Simulation summary

| compound | symmetry | lab value | functional | formation energy [eV per atom] |
|---|---|---|---|---|
| Rb2Na3(N3)5 | P-1 | - | DFT-r2SCAN | -0.13 |
| Mn2SnS4 | Cmmm | - | DFT-r2SCAN | -0.83 |
| NbCoB2 | Pnma | - | DFT-r2SCAN | -0.62 |
| Na2Li4Si2O7 | C2 | - | DFT-r2SCAN | -2.48 |
| LiGeCl3 | P63 | - | rev-vdW-DF2 | -1.35 |
| Tl2Ag2SnTe4 | P2/c | - | r2SCAN+rVV10 | -0.21 |
| YbNiSi2 | Cmcm | - | DFT-r2SCAN | -0.76 |
| GeSi2O6 | I212121 | - | DFT-r2SCAN | -2.58 |
| U4O7 | P-43m | - | DFT-r2SCAN | -3.46 |
| orthorhombic Sb2O3 | Pccn | formation enthalpy = -705.5 kJ/mol (orthorhombic, 298 K) | DFT-r2SCAN | -1.40 |
| CaPtH6 | F-43m | - | DFT-r2SCAN | -0.48 |
| Bi4Se3S3 | Pmn21 | - | r2SCAN+rVV10 | -0.44 |
| 2H-SnS2 | P-3m1 | formation enthalpy = -167.4 kJ/mol, or -0.5783 eV/atom (298 K) | DFT-r2SCAN | -0.49 |
| MgPt2Bi | Fm-3m | - | DFT-r2SCAN | -0.38 |
| TbCu4Au | F-43m | - | DFT-PBE | -0.35 |
| LuMgCo4 | F-43m | - | DFT-r2SCAN | -0.12 |
| Cs3Cm2Br9 | P-3m1 | - | r2SCAN+rVV10 | -2.08 |
| Cu2WSe4 | I-42m | - | optB86b-vdW | -0.28 |
| RbK3Cl4 | Im-3m | - | PBE0 | -2.02 |
| BaHg2O2Cl2 | Cmmm | - | DFT-HSE06 | -1.35 |
| BeH3BO4 | P1 | - | r2SCAN+rVV10 | -1.86 |
| Tl3NbO4 | Imm2 | - | r2SCAN+rVV10 | -1.72 |
| OsC3O3I3 | P-1 | - | r2SCAN+rVV10 | -0.57 |
| Ca2Pt9B6 | R-3m | - | DFT-r2SCAN | -0.47 |